## hydrogen interstitial (H_i) in a-InGaZnO$_4$ quenched at a rate of 270 K/ps, 168-atom cell, configuration 3
r²SCAN + transition-state theory results
remark: a learned potential made the glass; not checked against measurements
ratio of proton to deuteron diffusivity at 100 °C: 1.6
ratio of proton to deuteron diffusivity at 200 °C: 1.5
ratio of proton to deuteron diffusivity at 300 °C: 1.4
ratio of proton to deuteron diffusivity at 400 °C: 1.4